Computed values

An O atom (in C2H8AlHfO3; bonded to Al and Hf; accepting an H bond from O) of the adsorbed product of the step Hf-O-H* + AlMe3 → Hf-O-AlMe2* + CH4 (earlier: HfCl4 binds at O-H and loses Cl as HCl, then H2O replaces the grafted group's Cl with OH, releasing HCl (three times)) on hydroxylated α-cristobalite SiO2(101) (single silanols, 4.9 OH/nm²) (adsorbed at a surface density of 0.61 × 10¹⁴ per cm²) was studied in r²SCAN+rVV10 (remark: the product may have lower forms), where its bond length d(O-Al) equals 1.80 Å, its bond length d(O-Hf) equals 1.95 Å, its acceptor···H separation in the H bond accepted from O–H equals 1.68 Å and its height above the topmost non-hydrogen atom of the adsorbate-free surface equals 1.3 Å.

A surface O atom (bonded to Al, and to Mo of the adsorbate; 0.6 Å above the adsorbate-free surface's top heavy atom) beside the adsorbed product of the step O-H* + MoCl5 → O-MoCl4* + HCl on hydroxylated α-Al2O3(0001), with 15.3 bridging OH per nm² (coverage 0.73 per nm²) was studied in r²SCAN+rVV10 (remark: the product may have lower forms), where its bond length d(O-Al) equals 2.10 Å and its d(O–Mo_ads) equals 1.71 Å.